First-principles data

With r²SCAN+rVV10, we obtain for the etch step (*Ge)3GeF + HF(g) → (*Ge)2GeF2 + *GeH (HF breaking the Ge-Ge back bond) on Ge(111) with a single hydrogen atom chemisorbed on each first-layer germanium atom (1.25 nm² surface cell) a Ge-F distance at the transition state (a bond that the reaction forms) of 1.98 Å, a Ge-H distance at the transition state (a bond that the reaction forms) of 1.78 Å, a scissile F–H bond length in the transition structure of 1.17 Å, a scissile Ge–Ge bond length in the transition-state geometry of 3.02 Å and a TS imag. freq. (lower limit) of 725 cm-1.
Calculations on the etch step (*Ge)2(*SiH)GeH + HF(g) → (*Ge)(*SiH)GeHF + *GeH (HF breaking the Ge-Ge back bond) on Si₀.₅Ge₀.₅(100)(2×1) with one H per dimer atom (1.22 nm² surface cell) with r²SCAN+rVV10 (remark: one random arrangement of the alloy) yield a Ge-F separation at the saddle point (bond formed in the reaction) of 2.07 Å, a Ge-H separation at the saddle point (bond formed in the reaction) of 1.90 Å, a r(F-H) at the TS, bond broken of 1.08 Å, a Ge-Ge interatomic distance at the saddle point, a bond the reaction breaks of 3.15 Å and a lower-bound estimate of the imaginary harmonic frequency at the transition state of 358 cm-1.